{"formula": "rutile (TiO2)", "case": "H in an interstitial position, charge 0, spin 1/2, about C1 symmetry, nucleus: Ti with 6 O at 1.97 to 2.12 Å, with the most spin", "xc": "DD-PBE0 on HSE06 geometries", "remark": "not checked against measurements", "⁴⁷Ti quadrupolar coupling constant [MHz]": 20.0}
{"formula": "wurtzite GaN", "sg": "P63mc", "case": "Ti in an interstitial position, charge +3, spin 1/2, about Cs symmetry, nucleus: Ti with 6 N at 1.83 to 2.68 Å and 5 Ga at 2.46 to 2.58 Å, part of the defect and with the most spin", "xc": "HSE06", "remark": "not checked against measurements", "⁴⁷Ti quadrupolar coupling constant [MHz]": 24.9, "η": 0.24}